crystal & symmetry & system & functional & remark & result \\
\hline
amorphous InGaZnO4 & - & O atom (bonded to 1 In and 2 Ga; 2.73 Å from the defect) at interstitial H (charge -1; as H on metal; nearest metals Ga at 1.6 Å, Zn at 1.8 Å, Zn at 2.9 Å, Zn at 3.2 Å and Zn at 3.3 Å) & HSE06 on r²SCAN geometries & such values missed their lab check; a learned potential made the glass; the structure isn't a minimum in HSE06; usually not the lowest form at this charge & ¹⁷O NMR quadrupolar coupling parameter C_Q 5.27 MHz \\
Si2W & - & (2 1 -1) face, C11b structure, unreconstructed, vicinal to (110), lowest-energy edge termination in PBEsol at midway chemical potentials, whose least coordinated atom is Si with 5 neighbours, stoichiometric & r²SCAN+rVV10 on rescaled PBEsol geometries & not checked against measurements & surface energy γ 2.8 J/m² \\
abstraction SiBr4(g) + SiH3(g) → SiBr3(g) + SiH3Br(g) & - & - & transition-state theory with Eckart tunneling on CCSD(T)//ωB97X-D3(BJ) & this method's rates of abstraction were about tenfold off measurements; its basis overbinds saddles with such heavy atoms, so the barrier is probably too low & base-10 logarithm of the limiting high-pressure rate constant k∞ in cm³ molecule⁻¹ s⁻¹ at 100 °C -18.6; base-10 logarithm of the limiting high-pressure rate constant k∞ in cm³ molecule⁻¹ s⁻¹ at 200 °C -17.4; base-10 logarithm of the limiting high-pressure rate constant k∞ in cm³ molecule⁻¹ s⁻¹ at 300 °C -16.6; base-10 logarithm of the limiting high-pressure rate constant k∞ in cm³ molecule⁻¹ s⁻¹ at 400 °C -16.1 \\
amorphous In-Ga-Zn-O (In:Ga:Zn = 3:1:1) & - & O atom (neighbours Ga at 1.83 Å (which has 4 O), Zn at 2.02 Å (4 O), In at 2.22 Å (5 O), In at 2.41 Å (6 O); 3.08 Å from the defect) at an O vacancy (charge +2; the missing O was bonded to 2 In, 1 Ga and 1 Zn; nearest metals Zn at 2.1 Å, In at 2.5 Å, In at 2.5 Å, Ga at 2.7 Å and In at 3.5 Å), 1 eV line broadening, absolute energy scale set by the measured peak of ZnO & r²SCAN with a full core hole & such values missed their lab check; a learned potential made the glass; includes a lasting rearrangement of the glass & onset energy of the oxygen K-edge NEXAFS spectrum at the 0.25 Mb level 532.17 eV; centroid energy of the O K-edge absorption spectrum between 528 and 548 eV 538.41 eV; X-ray absorption peak energy Ep (O K edge, 1st of 2 peaks) 535.0 eV; O K-edge XAS peak position (peak 2 of 2) 541.7 eV \\
the gas-phase dissociative ionization e⁻ + InMeI2 → InI2⁺ + CH3 + 2 e⁻ & - & - & CCSD(T)//ωB97X-D3(BJ) & not checked against measurements & thermochemical reaction threshold ΔE(0 K) 9.89 eV \\
Cu2O(100) with 5.6 bridging OH per nm² (a model of copper's native oxide), carrying the product of O-H* + MoCl5 → O-MoCl4* + HCl & - & reaction MoCl4* + H2 → MoHCl3* + HCl, 1.43 nm² supercell & optB88-vdW//r²SCAN+rVV10 & not checked against measurements; a lower path may exist & Ea from the adsorbed state 1.21 eV; ΔETS (vs. separated reactants) 1.15 eV \\
the gas-phase dissociation Htriaz⁺ (rearranged) → CH3CHNNNHCH(CH3)2 + CH3⁺ & - & parent molecule: 1,3-diisopropyltriazene & ωB97M-V//ωB97X-D3(BJ) & not checked against measurements; the ion is at best metastable & 0 K dissociation energy 5.29 eV \\
FeSi2 & P4/mmm & random vacancies on the Fe sublattice, 19% of Fe sites, equivalent to 6.2 per 100 total lattice sites, no thermal vibrations, isotropic average & r²SCAN + Kubo-Greenwood on PBEsol geometries & not checked against measurements; the host has few or slow carriers, so it may be off severalfold & residual (zero-temperature) resistivity 228 micro-ohm cm; ρ_res/c (c = defect concentration) 36 μΩ cm per % of sites \\
unsupported (100) nanosheet comprising 6 cationic layers of antipolar Pbca-ZrO2 & - & orientation given for a 10.1 × 5.3 × 5.1 Å bulk cell, 1×2 slab cell, adsorbate-free & PBEsol on r²SCAN+rVV10 geometries & not checked against measurements & surface energy γ (mean of both faces) 1.7 J/m²; energy with respect to the bulk monoclinic (P21/c) phase 521.4 meV per cation; parent bulk phase energy with the monoclinic (P21/c) bulk set to zero 41.0 meV per cation; size of the vacuum-level shift from one face to the other 0.00 eV \\
Si replacing W at the coincidence heterointerface of the tetragonal polymorph of WSi2, (110) face, and the Ti-terminated (111) face of TiN & - & substituting on the most compressed W site, one antisite atom per 0.71 nm², matched at 4:9 surface cells, rotated by 0.2°, TiN strained by 1.2% and 0.4% & r2SCAN & not checked against measurements; an idealized interface, with no sites tried inside the TiN & E_seg relative to a substitutional site in bulk WSi2 (negative if bound) -0.82 eV \\
LuSi & Cmcm & - & PBEsol + defect scattering theory & not checked against measurements; this defect holds the excess only above a site fraction of about 2e-15 at 400 °C & dilute-limit defect resistivity per 1 at.% Si excess, compensated by off-center Si substituting for Lu 42.8 micro-ohm cm \\
aqueous conversion of [Mo(OH)4(H2O)2] (distorted octahedral, triplet) to [MoO(OH)2(H2O)2] (square pyramidal, singlet) & - & equation balanced using liquid H2O & ωB97M-V/SMD//B3LYP-D4 with no outer waters & not checked against measurements & change in standard Gibbs free energy at 25 °C 14.5 kJ/mol \\